DFT results

According to r2SCAN+rVV10 shifted to the HSE06 gap, Pb3Sb2Te2S4 [#166] has a real part of the refractive index at 589 nm with the electric field perpendicular to c of 5.95 and an index of refraction along c at a wavelength of 589 nm of 5.41.